formula, symmetry, system, method, remark, result
"Al0.75Sc0.25N with 16.7% cation-site La doping in the layered-hexagonal (h-BN-type) phase, layers held planar", -, "in-plane lattice fixed to that of wurtzite (0001) at +2% biaxial strain, one Al28Sc12La8N48 special quasirandom structure", r2SCAN+rVV10, -, effective coordination number of Al 3.6; mean bond length of Al 1.902 Å; effective coordination number of La 4.2; mean bond length of La 2.338 Å; effective coordination number of Sc 4.2; mean bond length of Sc 2.092 Å
a-C:H with 36 at.% H (modeled as C96H54), -, "one N2 molecule, one cell's permeation bottleneck, inside a ring of 25 C, center 1.52 Å from the nearest original glass atom position, tightest contact 2.10 Å from N to H", PBE0-D3(BJ) on r2SCAN+rVV10 geometries, "not checked against measurements; the glass is a bond-switching model; for the intact gas, which may also react with the glass", "barrier to permeation (highest point of the easiest path through the glass, relative to the free gas) 1.85 eV; barrier to diffusion (highest point of the easiest path through the glass, relative to the lowest site) 1.51 eV"
Rh on Nb's site in amorphous NbN, -, mean over sites, PBEsol on r2SCAN geometries, not checked against measurements; a learned potential made the glass, substitution energy (against bulk Rh and bulk Nb) 2.31 eV
surface reaction AlH(CH3)2* + CuCl* ⟶ AlH(CH3)2Cl* + Cu* on the Al-terminated (001) slab of θ-phase CuAl2, -, -, harmonic transition-state theory on RPBE//rev-vdW-DF2, "no saddle, as the path falls straight to the products", "log10 of the forward rate constant in s⁻¹ (200 °C, per site at unit coverages) 5.8; log10 of the forward rate constant in s⁻¹ (300 °C, per site at unit coverages) 6.9; log10 of the forward rate constant in s⁻¹ (400 °C, per site at unit coverages) 7.6"
step in which adsorbed CH2CHCH2 and adsorbed O react to give adsorbed CH2CHCH and adsorbed OH on Ni(111), -, -, rev-vdW-DF2, -, C-H distance in the transition state (breaking bond) 1.44 Å; H-O distance in the transition state (forming bond) 1.28 Å; magnitude of the transition state's imaginary frequency (rigid slab) 1570 cm-1; net Bader charge on the adsorbate in the transition state -1.16 e; zero-point correction to the forward barrier -0.14 eV
CHCHCHCO* → CHCHCHC* + O* on Cu(111), -, -, rev-vdW-DF2, this method missed its lab check, activation barrier from the adsorbed reactant 1.52 eV
freestanding (110)-oriented rutile SnO2 (P42/mnm) film 4 cation layers thick, -, "double-sided adsorption, 1 NH3 per side per (2×1) cell of 43 Å²", r2SCAN+rVV10, not checked against measurements, surface stress along the cell's 6.40 Å edge (positive if tensile) 2.54 N/m; surface stress perpendicular to the cell's 6.40 Å edge (positive if tensile) -0.13 N/m; magnitude of the shear surface stress along the cell's 6.40 Å edge 0.00 N/m
gaseous MoOF2, -, name: difluorooxomolybdenum, ωB97M-V without VV10//ωB97X-D3(BJ), -, dipole moment 0.17 D
HfRhSi, Pnma, "r2SCAN-relaxed structure, b < a < c", r2SCAN + SOC, -, ballistic conductance per area (across the (111) plane) 0.437 ×10¹⁵ S/m²
an adlayer of CO on Al-terminated Al3Ti(110), -, 1.4 nm² cell, rev-vdW-DF2, not checked against measurements, mean adsorption energy per adsorbate (negative if bound) (0.7 per nm²) -1.27 eV; mean adsorption energy per adsorbate (negative if bound) (2.1 per nm²) -1.20 eV; mean adsorption energy per adsorbate (negative if bound) (4.3 per nm²) -1.08 eV
"hydroxylated ZrO2(-111) in the monoclinic phase, with 4.5 bridging OH/nm²", -, "reaction O-H* + MoO2Cl2 → O-MoO2Cl* + HCl at a full inhibitor layer of butanal (bound by butanal + H* → C4H9O*; 3.0 per nm²), less one molecule per cell,, 1.33 nm² surface unit cell", r2SCAN+rVV10, "not checked against measurements; from a constrained structure, not a true saddle; the products lie above the transition state", "transition-state energy (relative to the separated reactants) -1.42 eV; shift of the transition-state energy by the inhibitor (inhibited less uninhibited surface, each at its best site) 0.75 eV"
gas-phase dissociation AlMe(OEt)⁺ → AlMe⁺ + OEt, -, -, ωB97M-V//ωB97X-D3(BJ), not checked against measurements; a structure keeps a stray imaginary mode, dissociation energy at 0 K 4.71 eV
O diffusion along the coincidence interface of Rh(111) with O-terminated α-quartz SiO2(0001), -, "matched at 13:4 surface cells, rotated by 13.9°, SiO2 strained by -1.5% and -1.5%", r2SCAN meta-GGA, this method missed its lab check; an idealized interface, migration barrier of the interstitial O (along [-101]) 1.67 eV; migration barrier of the interstitial O (along [1-21]) 1.67 eV
"dissociative attachment of a free electron to SnClI (gas phase, products SnCl⁻ and I)", -, -, PBE0-D3(BJ)//ωB97X-D3(BJ), not checked against measurements, thermochemical threshold energy at 0 K 1.38 eV
decomposition of surface-bound N2H4 to surface-bound NH2NH and H on Mo(110) with 3.6 coadsorbed Br atoms per nm², -, 1.12 nm² surface supercell, harmonic transition-state theory on rev-vdW-DF2, this method missed its lab check on clean surfaces' barriers; any barrier to entering the layer is left out, "log10 of the reaction probability per collision from the gas (300 °C, if the layer doesn't block it) 0.0"
germanium (Ge), Fd-3m, "substitutional Te solute on the Ge site at a coherent (111) twin boundary, in the q = 0 charge state", PBEsol on r2SCAN geometries, not checked against measurements; the reference site may not be converged; the charge may not stay on the guest; a lower structure may be missing, "segregation energy (on the site nearest the fault plane, negative if bound) -0.114 eV; segregation energy (on the lowest site near the fault, negative if bound) -0.213 eV"